DFT results

We ran TASK on La2Ni2Au3 (space group C2/m) and found that its computed bandgap energy is 0.00 eV.
We ran MACE-MPA-0 (machine-learned potential) on Ba4Fe (space group Pm-3m) and found that its shear modulus (VRH average) is 5.34 GPa, its polycrystalline Young's modulus (Hill) is 13.93 GPa, its stiffness matrix element C11 is 22.69 GPa, its stiffness matrix element C12 is 6.53 GPa, its stiffness matrix element C44 is 4.02 GPa and its VRH Poisson's ratio is 0.305.